Simulation summary

Calculations on the reaction [C4H9O3P]H* + MoO2Cl2 → [C4H9O3P]MoOCl2(OH)* at a full inhibitor layer of butylphosphonic acid (bound by BuPO3H2 → PC4H10O3* + ½ H2; 5.6 per nm²) on clean (100) surface of TiN (A = 1.78 nm², P = 10 Pa) with transition-state theory on r²SCAN+rVV10 (remark: not checked against measurements; a higher saddle may lie on the way; the product can fall back, so it assumes a further step that takes 1 s; with estimated vibrations) yield a base-10 logarithm of the per-site net rate in s⁻¹ at 250 °C, assuming no competing reactions of -32.2, a base-10 logarithm of the per-site net rate in s⁻¹ at 400 °C, assuming no competing reactions of -28.4 and a base-10 logarithm of the per-site net rate in s⁻¹ at 550 °C, assuming no competing reactions of -26.0. Calculations on a vacancy–Ge defect pair (Vac_O–Ge_Al) in alpha-Al2O3 (minimum-energy configuration at every charge state) with r²SCAN (remark: not checked against measurements) yield a defect relaxation volume for q = 0 of 5.4 Å³. Calculations on CCHCH(O)CHCHC* on Ru(10-15) with RPBE//rev-vdW-DF2 (remark: the same calculation in rev-vdW-DF2 missed its lab check) yield a ΔE_form with CH4, H2O and H2 gases as the energy reference of 8.28 eV. With spin-polarized r²SCAN+rVV10 on geometries relaxed without spin, we obtain for a shorted capacitor of wurtzite AlN (0001) between C-ended TiC(111) electrodes (8 cation planes thick, rock-salt TiC strained to fit the film, abrupt single-domain model) (remark: the same calculation in r2SCAN+rVV10 missed its lab check; includes any change in the interface's bonding) an n-type Schottky barrier for P away from the electrode relative to P toward it of -2.66 eV. With scalar-relativistic r²SCAN, we obtain for an isolated Be⁰–Os⁰ atom pair (lowest-lying state found, unrestricted orbitals) a spin-squared expectation value ⟨S²⟩ at 1 Å of 2.03, a spin-squared expectation value ⟨S²⟩ at 1.1 Å of 2.05, a spin-squared expectation value ⟨S²⟩ at 1.2 Å of 2.07, a spin-squared expectation value ⟨S²⟩ at 1.3 Å of 2.16, a spin-squared expectation value ⟨S²⟩ at 1.4 Å of 2.23 and a spin-squared expectation value ⟨S²⟩ at 1.5 Å of 2.32. With HSE06, we obtain for an O vacancy near the interface of orthorhombic Hf0.5Zr0.5O2(100) on amorphous SiO2 (0.7 Å into the amorphous SiO2 from interface 2, at a site bonded to 1 Hf + 1 Si) (remark: one site in one model; shallow levels aren't counted; includes a wider rearrangement of the stack; probably a metastable form) a thermodynamically stable charge state at E_F = E_VBM of orthorhombic Hf0.5Zr0.5O2 of 2 e. With PBE0-D3(BJ)//ωB97X-D3(BJ), we obtain for gaseous Mo(iPrCp)2H2 (name: dihydridobis(isopropylcyclopentadienyl)molybdenum) (remark: not checked against measurements) a vertical ionisation energy (VIE) of 6.01 eV and a first adiabatic ionization energy of 5.85 eV. With detailed balance with unit sticking on rev-vdW-DF2, we obtain for SiCl3N(CH3)2 on Ni/Si-terminated NiSi(111) (remark: this method missed its lab check on binding energies) a log10(k_d/s⁻¹) for desorption at 200 °C of 11.6, a log10(k_d/s⁻¹) for desorption at 300 °C of 12.7 and a log10(k_d/s⁻¹) for desorption at 400 °C of 13.5.